First-principles data

formula	space group	case	theory	remark	result
Pd2AsP2Se(010) surface	P2_12_12	-	RPBE	-	ΔE_H (RPBE) -0.42 eV
Na3Zr12C8O8(0001) surface	R-3m	slab: large	RPBE	-	ΔE_H (RPBE) -0.26 eV
SrPtSn(11-21) surface	P-62m	slab: large	RPBE	relaxed again to a volume 9% larger than its try's	ΔE_H (RPBE) -0.19 eV; ΔE_ads(CH3) at the RPBE level 0.80 eV; E_ads(H) − E_ads(CH3) (RPBE) -0.99 eV
orthorhombic strontium zirconate(100) surface	Pnma	-	RPBE	-	ΔE_H (RPBE) 1.06 eV
NbPt2	Immm	(101) surface	RPBE	-	ΔE_H (RPBE) -0.27 eV
ThPd5Cd2	I4/mmm	-	RPBE	−0.46 eV and −0.49 eV on other faces	ΔE_H (RPBE) -0.04 eV
ZrRh2Pd2(010) surface	Cmmm	-	RPBE	-	ΔE_H (RPBE) -0.23 eV; ΔE_ads(OH) at the RPBE level 0.58 eV; E_ads(H) − E_ads(OH) (RPBE) -0.81 eV
chalcopyrite MgSnAs2(110) surface	I-42d	-	RPBE	-	ΔE_H (RPBE) 0.02 eV
Cu6GaGe	P-6m2	-	RPBE	-	ΔE_H (RPBE) -0.10 eV; ΔE_S (RPBE) -0.79 eV; RPBE adsorption energy difference E_ads(H) − E_ads(S) 0.69 eV
PrNiGe3(100) surface	I4mm	-	RPBE	relaxed again to a volume 10% larger than its try's	ΔE_H (RPBE) 0.15 eV; ΔE_ads(CH3) at the RPBE level 0.90 eV; E_ads(H) − E_ads(CH3) (RPBE) -0.75 eV
B3 beryllium sulfide(110) surface	-	-	RPBE	-	ΔE_H (RPBE) 1.98 eV
Ti6Ta3Au4C6(0001) surface	R3m	-	RPBE	-	ΔE_H (RPBE) 0.52 eV